First-principles data

Ge2Si3 (Cm)
functional: DFT (r2SCAN)
remark: doubtful
calculated maximum gap around the Fermi energy: 0.679 eV
calculated electronic gap between occupied and empty levels: 0.679 eV

Ta2CN (P3m1), (11-20) surface, 4.8 Å film
functional: DFT (PBEsol)
DOS within ~0.2 eV of EF: 0.394 states/eV per atom

InGa5P2As4 (Pm, #6), neutral As vacancy (site 1 of 4), 24-atom host supercell
functional: rSCAN
calculated electronic gap between occupied and empty levels: 0.000 eV

NaCl-type stannous selenide (110), film 14.7 angstroms in thickness
functional: PET-OMAD-S (machine-learned potential)
surface energy σ: 0.42 J m-2

AuSn2 (Fm-3m, #225)
functional: DFT (LDA)
DOS within ~0.2 eV of EF: 0.519 states/eV per atom
average Fermi velocity: 9.732 10⁵ m/s

Si2GeC (P-4m2)
functional: DFT (PBE)
bulk elastic modulus: 113 GPa

GeSiO4 (Cmmm), (010) surface, 6.1 Å film
functional: HSE06@PBE
calculated minimum vertical band gap: 4.372 eV

MgSn2O5 (Cmcm)
functional: HSE06@PBE
calculated Eg: 3.55 eV